Simulation summary

compound & symmetry & case & method & result \\
\hline
orthorhombic Cs2 Se4 Zn3 & Ibam, orthorhombic & - & a calculation of effective masses (r²SCAN on HSE06's structure, without spin-orbit coupling) & distance from the electrons' edge to the other spin's 0.00 eV; electrons' distance to the next band at their edge 0.73 eV; holes' least distance to the next band, among the states near their edge 0.00 eV; hole mass in the lightest direction 1.86 mₑ; hole mass in the heaviest direction 2.90 mₑ; distance from the holes' edge to the other spin's 0.00 eV \\
cubic Os1 Sb3 & Im3̄, cubic & - & r2SCAN & net moment 0.00 μB per atom \\
tetragonal Al1 Be2 Cu1 Se4 & I4̄, tetragonal & (102)-oriented surface & r2SCAN & surface energy 0.53 J/m² \\
trigonal Nb2 Zr1 & P3̄m1, trigonal & - & r2SCAN & resistivity at 300 K of a square wire 8 nm wide in r2SCAN 59.5 μΩ cm \\